Calculated properties

Compound & Space group & Case & Functional & Effective mass of electrons [m_e] \\
\hline
Y$_2$Sc$_2$InN$_5$ & C2/m & - & PBE & 0.36 \\
Sc$_4$Al$_3$N$_7$ & R$\bar{3}$m & -2% biaxial strain in the (0001) plane & PBEsol & 0.30 \\
GaAlN$_2$ & Cm & - & LDA & 0.26 \\
BaMgTe$_2$O$_7$ & Ama2 & +1.5% uniaxial strain along [100] & r²SCAN & 1.03 \\